Simulation summary

## hexagonal YCo₃Ir₂ (P6/mmm, hexagonal)
PBEsol results
E_f: -0.13 eV per atom

## monoclinic YLuSc₂InN₅ (C2, monoclinic)
OFR2 results
remark: doubtful: it includes the strain energy of another functional's geometry
E_f: -1.64 eV per atom